Computed values

[HSE06] oxygen interstitial near the heterointerface of an amorphous Al2O3 film on amorphous InGa3Zn2O8, at a depth of 5.4 Å in amorphous Al2O3 from interface 1, bonded to 1 Al + 1 O for q = 0 and to 3 Al for q = -2 (remark: one site in one model; this method missed its lab check; includes rebonding): configuration coordinate displacement ΔQ for the 0/-2 transition = 12.2 amu^½ Å
[HISS] •N≡Ga3 dangling bond with an added F, near the interface of Si3N4 on polar-face Al0.25Ga0.75N, at a depth of 1.0 Å in Al0.25Ga0.75N, measured from interface 2 between its N face (000-1) and Si3N4 (remark: one site in one model; shallow levels aren't counted; a lower structure may be missing; the passivant doesn't stay bonded at the defect; the defect moves or rebonds away from this site; a nearby site is lower; a lower state of another sort isn't counted; its depth differs with its charge): stable defect charge at EF − EV = 0, with EV that of Al0.25Ga0.75N = 0.00 e, stable charge q at the Al0.25Ga0.75N conduction-band edge Fermi level position = -2 e
[binary-encounter-Bethe (BEB) theory on G0W0 levels//ωB97X-D3(BJ)] gaseous Cr(CO)6, name: hexacarbonylchromium (remark: not checked against measurements): peak total electron-impact ionisation cross-section = 21.8 Å², electron energy E_max at peak ionization cross section = 95 eV
[TASK on r²SCAN+rVV10 geometries] 2H-MoS2 (P63/mmc) with P on 1.56% of the S sites (5.8×10²⁰ cm⁻³), bulk layered crystal, periodic array of neutral dopants, at the undoped r2SCAN+rVV10 lattice, no spin-orbit coupling (remark: not checked against measurements): Fermi level position below the valence band maximum = 0.296 eV, depth of the Fermi level below the CBM = 1.460 eV
[r2SCAN] hexagonal Hf (hafnium metal) (P63/mmc), interstitial C (C_i) diffusion, at the highest-energy saddle point for 3D diffusion, C coordinated by 5 Hf: Bader charge on C = -1.98 e, volume of the C atom's Bader basin = 14.3 Å³
[r²SCAN-D4/SMD//B3LYP-D4] wet-etch cleavage of the Si-C bond of Si(OH)3-CF3 by F⁻ in water (cluster stand-in for an as-deposited or plasma-exposed low-k film), with 3 extra explicit water molecules and 1 M etchant, via an associative route (remark: this method missed its lab check): relative Gibbs energy of the pre-reactive complex (25 °C, separated reactants as zero) = -6.1 kJ/mol, Gibbs free energy of the first transition state (Si-F bond formation) relative to the separated reactants at 25 °C = 8.5 kJ/mol, Gibbs energy of the addition intermediate at 25 °C measured from the isolated reactants = -22.4 kJ/mol, Gibbs free energy of TS2 (Si–C bond cleavage with H transfer) relative to the separated reactants at 25 °C = 45.4 kJ/mol, relative Gibbs energy of the post-reaction complex (25 °C, separated reactants as zero) = -94.1 kJ/mol
[r²SCAN+rVV10//rev-vdW-DF2] Sc(MeCp)3 adsorbed on Sc/Si-terminated ScSi(010) (axes c < a < b) (remark: the same calculation in rev-vdW-DF2 missed its lab check; an adsorbed state has a lower form, perhaps behind a barrier): adsorbate binding energy (negative = attractive) = -2.04 eV, formation energy (reference species: Sc(s), CH4(g), H2(g)) = 16.38 eV
[PBEsol] (0001) surface of β-Si3N4 bearing 6.0 NH2 and 6.0 NH per square nanometer, band of the antisymmetric N-H stretch of weakly hydrogen-bonded NH2 bonded to Si (5 modes per cell) at the reacting site after the step N-H* + MoF6 → N-MoF5* + HF, supercell cross-section 1.5 nm² (remark: such values missed their lab check in r2SCAN+rVV10; other bonds also changed, which the equation doesn't show; the product may have lower forms): mean harmonic wavenumber weighted by IR intensity = 3512 1/cm
[HSE06 ΔSCF on r²SCAN+rVV10 geometries] hydroxylated m-HfO2(-111) with 2.3 terminal OH, 2.3 bridging OH and 2.3 H2O per nm², C atom (bonded to 3 H and C; C-C 1.49 Å) of intact adsorbed acetylacetone (enol), adsorbed at a surface density of 0.76 × 10¹⁴ per cm² (remark: its lab check passed, but had no case like this; at best metastable, as a reacted form is lower): BE(C 1s) relative to E_vac of the surface prior to adsorption (single-line experimental calibration) = 290.47 eV
[binary-encounter-Bethe (BEB) theory on G0W0 levels//ωB97X-D3(BJ)] gaseous BH(OtBu), name: (tert-butoxo)hydridoboron (remark: not checked against measurements): σ_ion (total, electron impact, 8 eV) = 0.0393 Å², σ_ion (total, electron impact, 10 eV) = 0.304 Å², σ_ion (total, electron impact, 12 eV) = 0.568 Å², σ_ion (total, electron impact, 15 eV) = 1.73 Å², σ_ion (total, electron impact, 20 eV) = 5.07 Å², σ_ion (total, electron impact, 30 eV) = 10.1 Å²
[ωB97X-D3(BJ)] the gas-phase oxidative addition Ru(CH3)Cp(CO) + H2O → RuH(CH3)Cp(OH)(CO): entropy change from separated reactants to the transition state on the singlet potential energy surface at 298 K and 1 bar = -163.6 J/(mol K), ΔE_ZPE (singlet TS minus separated reactants) = 3.7 kJ/mol
[r²SCAN+rVV10] α-cristobalite SiO2(101) surface with 4.9 single silanol groups/nm², reaction Zr-O-H* + SiMe3(NMe2) → Zr-O-SiMe3* + HNMe2 (next cycle's ligand exchange; following O-H* + ZrCl4 → O-ZrCl3* + HCl and then O-ZrCl3* + H2O → O-ZrCl2(OH)* + HCl and then O-ZrCl2(OH)* + H2O → O-ZrCl(OH)2* + HCl and then O-ZrCl(OH)2* + H2O → O-Zr(OH)3* + HCl; the grafted Zr is bonded to one O and one OH of the surface), slab area 1.63 nm² per cell (remark: this method missed its lab check on barriers; the barrier may be largely the molecule's release from another site): E(TS) − E(adsorbed reactants) = 0.57 eV, transition-state energy relative to the separated reactants = -0.41 eV, transition-state energy relative to the adsorbed products = 0.97 eV, effective activation barrier E_eff (maximum height of any state above any preceding state, desorption included) = 0.57 eV
[transition-state theory with Eckart tunneling on ωB97M-V//ωB97X-D3(BJ)] the gas-phase oxidative addition Ir(EtCp)(CO) + NH3 → IrH(EtCp)(NH2)(CO) (remark: this method missed its lab check on rates; needs a change of spin, so may be far slower; overstated, as the saddle lies below the reactants; may be far slower at low pressure; strong spin-orbit coupling is left out): log₁₀ k∞ at 100 °C (singlet PES, k∞ in cm³ molec⁻¹ s⁻¹) = -9.5, log₁₀ k∞ at 200 °C (singlet PES, k∞ in cm³ molec⁻¹ s⁻¹) = -10.3, log₁₀ k∞ at 300 °C (singlet PES, k∞ in cm³ molec⁻¹ s⁻¹) = -10.9, log₁₀ k∞ at 400 °C (singlet PES, k∞ in cm³ molec⁻¹ s⁻¹) = -11.3
[r²SCAN on r²SCAN+rVV10 geometries] bare θ-TaN(0001), ending in Ta, O atom (bonded to 3 Ta of the surface) of reacted acetic acid (split into C2H3O (on Ta), O (on Ta) and H (on Ta)), coverage 1.12 per nm² (remark: the surface is metastable, as it has a lower form; other products may be lower): ground-state Bader charge of O = -1.21 e, net Bader charge of the core-ionized oxygen atom, core-hole charge included = -0.78 e, Bader electron gain ΔN of the adsorbate in response to core ionization (overestimates the transferred charge) = 0.60
[LAK on r²SCAN geometries] gallium zinc oxide (amorphous, 5 Ga per 1 Zn), H atom (no metal; nearest O at 2.62 and 2.70 Å; H at 0.746 Å) at an O vacancy with two H 2.3 and 2.4 Å away (charge +1; as H2; the missing O was bonded to 3 Ga; the metals nearest to the vacant site are Ga at 1.7 Å, Ga at 2.6 Å, Ga at 2.8 Å, Ga at 2.9 Å and Ga at 3.4 Å) (remark: a learned potential made the glass; this form is never the stable one in HSE06): s-channel spin population in the atom's projector augmented-wave sphere = 0.004 electrons
[r²SCAN+rVV10] hydroxylated anatase TiO2(001), with 4.7 terminal OH per nm², O atom (bonded to Mo) of intact adsorbed MoOCl4, coverage 0.78 per nm² (remark: the real surface's full reconstruction is left out): bond distance R(O–Mo) = 1.65 Å, height above the topmost non-hydrogen atom of the adsorbate-free surface = 4.0 Å
[r²SCAN+rVV10] oxygen vacancy near the interface of nitridation-treated SiO2 on the polar surfaces of 4H-SiC, 0.6 Å into the amorphous SiO2 from interface 2, the C face, (000-1), of 4H-SiC against nitrided SiO2, total charge 0, reaction: Si-C + H2O → Si-OH + H-C (remark: one path at one site in one model; an end point may not be fully relaxed; may include a change elsewhere in the stack; not checked against measurements): activation energy of the reverse reaction = 1.95 eV
[r2SCAN] amorphous InGaZnO4 of low density (5.53 g/cm³), O atom (bonded to 1 In, 1 Ga and 2 Zn; 3.07 Å from the defect) at an O vacancy with one H 2.2 Å away (charge -1; as H on metal; the missing O was bonded to 2 In and 1 Ga; the metals nearest to the vacant site are In at 1.4 Å, In at 1.9 Å, Ga at 2.9 Å, Zn at 3.0 Å and Ga at 3.1 Å) (remark: not checked against measurements; a learned potential made the glass; it may ionize in a larger cell; metals trap two of the electrons, and in HSE06 such forms are almost never as stable as charge +1; without the cell's charged background, about 0.2 eV higher per unit of positive charge; with the core hole its sign may differ): ΔEB(O 1s, initial state) with respect to the pristine-film O average = 0.43 eV, defect-induced initial-state shift in the O 1s binding energy of the same atom = -0.06 eV
[r2SCAN] Mn solute at the bcc Mo Σ3 (110) twist boundary, replacing Mo, 2.37 solute atoms per nm² (remark: the functionals differ on the solute's moment): μ(Mn solute) = 3.26 μ_B
[r2SCAN] a-InGaZnO (In:Ga:Zn = 2:3:1), 12 O atoms (those within 4 Å of the defect) at an O vacancy (charge 0; the missing O was bonded to 2 Ga and 1 Zn; nearest metals Ga at 0.9 Å, Ga at 2.0 Å, Zn at 2.2 Å, Zn at 2.9 Å and Ga at 3.2 Å) (remark: not checked against measurements; a learned potential made the glass; includes a lasting rearrangement of the glass): site-averaged initial-state O 1s CLBE shift relative to the same sites without the defect = 0.08 eV
[r2SCAN] zincblende gallium(III) arsenide, (H_i–V_As) defect complex, M_tot = 0 μ_B at q = +2, M_tot = 1 μ_B at q = +1, metastable state at q = +1 (remark: one charge is never the lowest (negative U); this method missed its lab check): (1+/2+) thermodynamic transition level above the valence band edge = 0.52 eV, (1+/2+) thermodynamic transition level below the conduction band edge = 0.44 eV
[rev-vdW-DF2] reaction Co(tmeda)(C2H4)* → Co(C2H4)* + tmeda* on Co(0001), tmeda: tetramethylethylenediamine (remark: this method missed its lab check; the barrier may be too low, as DFT didn't follow the whole path): barrier height from the adsorbed reactant to the transition state = 1.17 eV
[r²SCAN+rVV10] Al/Mo co-substituted Pca2₁ HfO2 (Al on 12.5% of cation sites, Mo on 6.25% of cation sites), unstressed, disorder represented by a single Hf26Al4Mo2O64 quasirandom cell: CN_eff(Al) = 5.0, mean bond distance of Al to its bonded neighbours = 1.920 Å, CN_eff(Hf) = 6.4, mean bond distance of Hf to its bonded neighbours = 2.114 Å, CN_eff(Mo) = 4.8, mean bond distance of Mo to its bonded neighbours = 1.863 Å
[r2SCAN] a-InGaZnO (In:Ga:Zn = 2:1:1), O atom (bonded to 1 In, 1 Ga and 1 Zn; 3.01 Å from the defect) at an O vacancy with one H 3.1 Å away (charge -1; as H on metal; the missing O was bonded to 1 Ga and 2 Zn; the metals nearest to the vacant site are Zn at 1.6 Å, Ga at 1.6 Å, Zn at 2.2 Å, Zn at 2.6 Å and In at 3.3 Å) (remark: such values missed their lab check; a learned potential made the glass; the structure isn't a minimum in HSE06; it may ionize in a larger cell; metals trap two of the electrons, and in HSE06 such forms are almost never as stable as charge +1): NQCC C_Q for ¹⁷O = 4.12 MHz, EFG tensor asymmetry = 0.86
[r2SCAN] cubic Cu (copper) (Fm-3m), Ni-C pair (Ni on Cu's site and interstitial C), 108-site cell, d_pair = 1.78 Å, 4 host neighbors in common, CN(C–Cu) = 5: nearest C–Cu separation = 1.91 Å
[r2SCAN] amorphous In-Ga-Zn oxide (In:Ga:Zn = 2:1:3), O atom (bonded to 2 In and 1 Zn; to 3 In and 1 Zn without the defect; 3.09 Å from the defect) at interstitial H (charge -1; as H on metal; nearest metals Zn at 1.7 Å, In at 1.9 Å, Zn at 2.9 Å, Zn at 3.4 Å and Ga at 3.5 Å) (remark: not checked against measurements; a learned potential made the glass; usually not the lowest form at this charge; includes a lasting rearrangement of the glass; without the cell's charged background, about 0.2 eV higher per unit of positive charge; with the core hole its sign may differ): ΔEB(O 1s, initial state) with respect to the pristine-film O average = -0.25 eV, defect-induced initial-state shift in the O 1s binding energy of the same atom = -0.21 eV
[harmonic transition-state theory on optB88-vdW//rev-vdW-DF2] the reaction CH3OH* → CH2OH* + H* on Ru(10-15) precovered with 1.2 chd per nm², 1.69 nm² cell, chd: 1,3-cyclohexadiene (remark: the same calculation in rev-vdW-DF2 missed its lab check on clean surfaces' barriers; any barrier to entering the layer is left out): log10 γ (reaction probability per gas-phase collision with the surface, no blocking by the layer, 300 °C) = -1.9
[RPBE//rev-vdW-DF2] TiCp2 adsorbed on Si/Ti-terminated C54-TiSi2(131) (axes a < b < c) (remark: the same calculation in rev-vdW-DF2 missed its lab check; an adsorbate's ring lies on the surface, and has nearly left its metal): formation energy (reference species: Ti(s), CH4(g), H2(g)) = 10.60 eV
[r²SCAN on HSE06 geometries] 4H-carborundum, (Be_Si–Al_Si) defect complex, 4H polytype, charge 0, spin 1/2, on the hexagonal site of Si and the quasi-cubic site of Si, about Cs symmetry, nucleus: C with 1 Be at 1.80 Å and 3 Si at 1.87 to 1.89 Å, 3.16 Å from the atom with the most spin (remark: the ground state is unsure; may be spin-contaminated; rough, as it's sensitive to the k-mesh; in a test radical the isotropic part was over 25% off the all-electron value): A_iso(¹³C) = 14.0 MHz, dipolar ¹³C hyperfine coupling constant T (A∥ = a_iso + 2T) = 0.67 MHz
[r2SCAN] AuAl2 (Fm-3m), free-standing 0.8 nm thick (100) film, 5 atomic layers, both faces Al-terminated (remark: not checked against measurements): formation energy per atom relative to the bulk compound at 0 K (chemical potential of excess atoms taken from aluminum metal) = 0.474 eV/atom, 0 K surface excess energy per nominal area with a metallic Al reservoir for off-stoichiometric atoms = 1.69 J/m^2
[RPBE//rev-vdW-DF2] Ru(C6H6)(chd) adsorbed on Al-terminated RuAl(100) precovered with 22.3 Ru per nm², 1.61 nm² cell, chd: 1,3-cyclohexadiene (remark: the same calculation in rev-vdW-DF2 missed its lab check on clean surfaces; the surface itself rearranges; an adsorbate's ring lies on the surface, and has nearly left its metal; it may split as it lands; the search may have missed a lower arrangement of the layer): adsorbate binding energy (negative = attractive) = -3.87 eV
[PBEsol with a finer k-mesh on r²SCAN+rVV10 geometries] (001)-oriented polar orthorhombic HfO2 (space group Pca2_1) between short-circuited (110)-oriented molybdenum electrodes, 8 cation planes thick, bcc Mo strained to fit the film, abrupt single-domain model, polarization counted from cubic fluorite, polarized from bottom to top, with one O moved from the film's outermost layer into the electrode at the bottom interface, one per 79 Å², neutral cell (remark: the same calculation in r2SCAN+rVV10 missed its lab check): energy change on moving that oxygen atom into the electrode = 2.70 eV